{"compound": "Ti3Mn", "space_group": "#71", "method": "DFT (r2SCAN)", "L*": 80, "a* coordinate in CIELAB color space": -1, "b*": -3, "CIELAB chroma": 3}
{"compound": "Ba3CeTh2N6", "space_group": "#12", "method": "DFT (r2SCAN)", "conduction-band density-of-states effective mass [m_e]": 1.1, "effective conduction band density of states (300 K) [per cm³]": 2.8e+19, "energy separation to the next conduction band [eV]": 0.61, "hole effective mass mp* [m_e]": 0.70, "hole DOS effective mass [m_e]": 2.2, "effective DOS Nv (T = 300 K) [per cm³]": 8.1e+19}
{"compound": "Ca2Pd6B", "space_group": "#123", "method": "DFT (r2SCAN)", "ρλ product along the least favorable axis [×10⁻¹⁶ Ω m²]": 28.3}
{"compound": "CH4LaNaO7P2", "space_group": "#14", "method": "r²SCAN+rVV10 shifted to the HSE06 gap", "n(589 nm) at 39° from the a axis": 1.66, "RI at 589 nm (39° from the c axis)": 1.68, "nb(589 nm)": 1.70}